Calculated properties

With HSE06 hybrid DFT, we obtain for a substitutional germanium impurity at the indium site (Ge_In) in Nb₄InGaB₂ (P-6m2, No. 187) (1/4 substitution) a DOS within ~0.4 eV of EF of 0.262 states/eV per atom.
Calculations on a neutral aluminum-on-zinc antisite defect (Al_Zn) in PtZn₂Al (P6₃/mmc, No. 194) (32-atom simulation cell) with r2SCAN meta-GGA yield a DOS within ~0.4 eV of EF of 0.198 states/eV per atom.
Calculations on Pd12NiSn3 (P4/mmm) with DFT (PBEsol) yield a DOS within ~0.4 eV of EF of 0.853 states/eV per atom.
Calculations on a neutral gallium vacancy (V_Ga) (next to 2 N) in InGa₂N₂As (Imm2, No. 44) (30-atom simulation cell) with r2SCAN meta-GGA yield a DOS within ~0.4 eV of EF of 0.092 states/eV per atom.
With r2SCAN meta-GGA, we obtain for a neutral Pd vacancy in Mg5Pd4In4 (P-1) (26-atom cell) a DOS within ~0.4 eV of EF of 0.274 states/eV per atom.
With r2SCAN meta-GGA, we obtain for Nb substituting for Ta in a sheet of Hf2TaSSe5 (1 in 5) (remark: doubtful: the cells may differ in a second way, such as a distortion that only some of them made, so their differences needn't come from the stated change) a DOS within ~0.4 eV of EF of 0.296 states/eV per atom.
Calculations on Zr₅NiPt₂ (P-4m2, No. 115) with DFT (PBEsol) yield a DOS within ~0.4 eV of EF of 0.898 states/eV per atom.
Calculations on a substitutional copper impurity at the niobium site (Cu_Nb) in NbO (Pm-3m, No. 221) (1/12 substitution) with r2SCAN+rVV10 yield a DOS within ~0.4 eV of EF of 0.377 states/eV per atom.